Calculated properties

ordered Cs$_{0.5}$Rb$_{0.5}$Br$_{0.5}$I$_{0.5}$ [I4/mmm, No. 139] by r²SCAN (remark: doubtful: it includes the strain energy of another functional's geometry) => mixing enthalpy with respect to P4/mmm Cs$_2$BrI and P4/mmm Rb$_2$BrI 8.183 meV/atom